Calculated properties

Formula  Space group  Case  Functional  Remark  Result
monoclinic hafnia  -  N–H complex (N_i–H_i), spin magnetic moments of 0 and 1 μB in charge states +2 and +1, respectively, metastable in charge state +2  DD-r2SCAN  one charge is never the lowest (negative U)  ε(2+/+) − Ev 2.19 eV; Ec − ε(2+/+) 4.39 eV
F-terminated TiN(111) (a full F monolayer on the sites of the next N layer)  -  (dimethylamino)trimethylsilane adsorbed, supercell area of 0.93 nm²  r2SCAN+rVV10  not checked against measurements  molecular adsorption energy (negative if bound) -0.51 eV
Ti-N bond breaking by aqueous HBr etchant on surface-oxidized Ti nitride (surface cluster model Ti(OH)3-NHTi(OH)3)  -  3 more waters included explicitly, 1 mol dm⁻³ etchant with its components already associated, metal first takes up the new ligand  r2SCAN-D4/SMD//B3LYP-D4  this method missed its lab check; the change with temperature is unreliable; the metal has fewer neighbors than in many solids, so may react far more easily than its film; the metal may hold too few waters; ωB97M-V's barriers on metals are below measured ones; forms with a further bridge, which can be much lower, were left out  base-10 logarithm of the per-bond Eyring rate in s⁻¹ at 80 °C and a pre-associated etchant concentration of 1 mol L⁻¹ 7.4
reaction CH3NH2* → CH3* + NH2* on Ni-terminated δ-Ni2Si(100) (axes b < a < c)  -  -  r2SCAN+rVV10//rev-vdW-DF2  not checked against measurements  energy of reaction with all species adsorbed separately -0.30 eV
amorphous indium gallium zinc oxide with an atomic ratio of In:Ga:Zn = 1:1:2  -  O atom (bonded to 2 Ga and 1 Zn at 1.82 to 1.99 Å), defect-free quenched configuration #2  r2SCAN with semicore states  such values missed their lab check; a learned potential made the glass  ¹⁷O quadrupolar coupling constant C_Q 5.58 MHz
4H-SiC  -  Er on C's site, 4H polytype, quasi-cubic (k) C site, charge +3, Er relaxed off the site, like an interstitial beside a vacancy, no free-carrier scattering, 1e20 defects/cm³, 300 K, relaxation-time approximation  PBEsol (partly with r2SCAN force constants) + T-matrix and Boltzmann transport  the same calculation in r2SCAN missed its lab check on dopants that give free carriers; the defect's scattering is probably a little low; from a small supercell, whose images affect the defect strongly; sensitive to a small gap between the defect's levels  frequency at which the cumulative κL reaches 50% of its total 2.3 THz; phonon mean free path at 50% cumulative thermal conductivity 190 nm
Si  Fd-3m  ordered alloy with O on 1 of 16 Si sites, neutral Si15O cell of symmetry Imm2, in tension along [111], other stresses relaxed  HSE06 on r2SCAN geometries  not checked against measurements; the cell distorts with no load, and only one orientation of that was followed; earlier instabilities weren't tested  ideal tensile strength estimated at the r2SCAN peak strain 18.7 GPa
the gas-phase dissociative ionization e⁻ + AlH2(OSiH3) → AlH(OSiH3) + H⁺ + 2 e⁻  -  -  CCSD(T)//ωB97X-D3(BJ)  not checked against measurements  thermochemical threshold Eth(0 K) 17.21 eV